Computed values

Sb$_{8}$Te$_{3}$ (C2/m, no. 12), neutral $\mathrm{V_{Sb}}$ defect (site 2 of 4), 33-site supercell, μ_Sb at the Sb-rich limit by PET-OMAD-S (machine-learned potential) (remark: doubtful: it includes the strain energy of another functional's geometry) -> energy of formation 1.42 eV
Ta$_{2}$Si (I4/mcm, no. 140), $\mathrm{Zn_{Si}}$ defect, 1 of 8 replaced by HISS -> DOS within ~0.4 eV of E$_{F}$ 0.405 states/eV per atom
YAuSi (P63mc), (11-20) surface, 10.6 Å film by GGA-PBEsol -> calculated band-gap energy 0.00 eV
Co6Ga5Al (Cmmm), (010) surface, 12.0 Å film by HSE (remark: doubtful: it includes the strain energy of another functional's geometry) -> surface formation energy 1.74 J m⁻²
In3Al2As4Sb (Imm2), (010) surface, 6.4 Å film by HSE -> calculated band-gap energy 0.44 eV
Ti2Ru5Al3 (P2/m), (110) surface, 11.1 Å film by HISS (remark: doubtful: it includes the strain energy of another functional's geometry) -> surface formation energy 3.09 J m⁻²
YNiIn (P-62m), (10-10) surface, 6.4 Å film by r2SCAN+rVV10 -> surface formation energy 1.69 J m⁻²
MgHfBi, (100) film, ~11 Å thick ({110} of the parent tetragonal lattice), outermost Mg replaced by Al by HSE -> DOS within ~0.2 eV of E$_{F}$ 0.368 states/eV per atom
InAlTe$_{3}$ (R3m, no. 160), $\mathrm{Sn_{Al}}$ defect, 1 of 7 replaced by r2SCAN+rVV10 -> DOS within ~0.4 eV of E$_{F}$ 0.242 states/eV per atom
CsRb$_{2}$LaF$_{6}$ (C2/m, no. 12) by r²SCAN -> volume 24.3 Å³ per atom
IrCuIn$_{4}$ (P4/mmm, no. 123), neutral $\mathrm{In_{Cu}}$ defect, pure-element reservoirs, 24-atom supercell by PET-MAD-S 1.6 (machine-learned potential) -> energy of formation 0.37 eV
CaH$_{2}$PbO$_{2}$Br$_{2}$(010) slab (Cm, no. 8), 7.8 Å thick film by DFT-LDA (remark: doubtful: it includes the strain energy of another functional's geometry) -> surface formation energy 0.47 J m⁻²